First-principles data

formula	case	method	remark	¹⁷O nuclear quadrupole coupling e²Qq/h [MHz]	net unpaired spin inside the atomic Voronoi polyhedron [electrons]
ferroelectric orthorhombic hafnium dioxide	(Vac_Hf–Vac_O) defect complex, charge -1, spin 1/2, on the O site with 3 Hf at a mean 2.10 Å, about C1 symmetry, nucleus: O with 3 Hf at 2.06 to 2.21 Å and 1 O at 2.22 Å, 2.22 Å from the atom with the most spin	r2SCAN on HSE06 geometries	this charge is never the stable one; the electron may be partly the host's own	-4.01	0.290